Computed values

Si0.5Ge0.5(100), with OH on each dimer's Si and H on its Ge, on alternate sides of the row, after replacing 2.4 OH per nm² by F, 1.23 nm² cell by r2SCAN+rVV10 (remark: from a provisional projection; one random arrangement of the alloy) => bond-averaged ICOHP before surface treatment for the surviving backbonds to Ge and Si of a surface Si atom to which the treatment attaches 1 F -5.36 eV, ICOHP_avg of unbroken back bonds to Ge and Si (modified surface, surface Si bonded to 1 added F) -5.44 eV